First-principles data

compound	symmetry	method	result
V₆CoAu	Pm3̄, #200	r2SCAN meta-GGA	imaginary dielectric function ε2 (interband only) at 0.5 eV 108; imaginary dielectric function ε2 (interband only) at 0.75 eV 78; imaginary dielectric function ε2 (interband only) at 1 eV 61; imaginary dielectric function ε2 (interband only) at 1.25 eV 55; imaginary dielectric function ε2 (interband only) at 1.5 eV 50; imaginary dielectric function ε2 (interband only) at 2 eV 35
Tl₂Cd₃Br₈	C2/m, #12	r2SCAN+rVV10	Vzz(Tl) -8.05 ×10²¹ V/m²; EFG asymmetry parameter η at the Tl site 0.13
Rh₅Sn	Cmmm, #65	r2SCAN meta-GGA	formation energy -0.16 eV atom⁻¹
ScZrAl	I4mm	r2SCAN meta-GGA	PDOS(EF) of scandium 3d orbitals per eV per atom of Sc 0.81; PDOS(EF) of zirconium 4d orbitals per eV per atom of Zr 0.83; PDOS(EF) of aluminum 3p orbitals per eV per atom of Al 0.29
Cs₃LaNb₂O₈	P3̄m1, #164	r2SCAN meta-GGA	avg. Bader vol. (Cs) 35.7 Å³; avg. Bader vol. (La) 19.1 Å³; avg. Bader vol. (Nb) 11.6 Å³; avg. Bader vol. (O) 19.2 Å³
Rb₂MnTiS₄	Fddd, #70	r2SCAN+rVV10	occupation n_4p per Rb atom 6.0; occupied Rb 4p band center relative to the valence band maximum -10.92 eV; occupation n_3d per Mn atom 5.3; occupied Mn 3d band center relative to the valence band maximum -2.73 eV; occupation n_3d per Ti atom 2.7; occupation n_3p per S atom 4.9
Ba4SiAt4	C2/m	r2SCAN+rVV10	avg. Bader vol. (Ba) 31.5 Å³; avg. Bader vol. (Si) 53.8 Å³; avg. Bader vol. (At) 62.4 Å³
PbCd₂Cl₆	P3̄1m, #162	r2SCAN + spin-orbit coupling	SOC-induced valence-band spin splitting 0.00 meV; spin-splitting parameter α of the valence band 0.00 eV Å; SOC-induced conduction-band spin splitting 0.00 meV; spin-splitting coefficient αCB 0.00 eV Å
SrIrAgGe	P4/nmm, #129	r2SCAN meta-GGA	bulk elastic modulus 61 GPa
BaNiSn₃	Pmn2₁, #31	r2SCAN meta-GGA	hyperbolic bandwidth 0.00 eV; interband ε2 averaged over 800–2500 nm 47
C₈H₅NO₅	P2₁/c, #14	r2SCAN+rVV10	closest C–H contact distance 1.08 angstrom; closest C–O contact distance 1.22 angstrom; closest O–N contact distance 1.23 angstrom; minimum C–C interatomic distance 1.37 angstrom
BaPt₂P₃	P2₁/c, #14	r2SCAN meta-GGA	conduction-band effective mass along b 0.50 m_0; effective mass of electrons at an angle of 8° to the normal of the (100) plane 0.66 m_0; me* at 8° from c 1.2 m_0
Hf₅Zr	P6̄2m, #189	r2SCAN meta-GGA	DOS at the Fermi level 0.65 per eV per atom
Bi₃MoO₇	C2, #5	HSE06 hybrid DFT	computed VBM–CBM gap 1.97 eV
CuAu₂Zn₃	Cmmm, #65	r2SCAN meta-GGA	maximum ρλ over the transport axes 9.26 ×10⁻¹⁶ Ω m²
Mg2Ru5AlP2	P4/mbm	r2SCAN meta-GGA	occupation n_4d per Ru atom 7.6; occupied Ru 4d band centre relative to EF -2.34 eV; occupation n_3p per Al atom 2.2; occupied Al 3p band centre relative to EF -3.17 eV; occupation n_3p per P atom 3.3; occupied P 3p band centre relative to EF -5.68 eV